[r2SCAN] VMo [P4/mmm, No. 123], 3 + 3 superlattice: volume per atom = 14.4 Å³ per atom
[RPA@r2SCAN] P2Te2S [R-3m, No. 166]: E_form = 0.14 eV atom⁻¹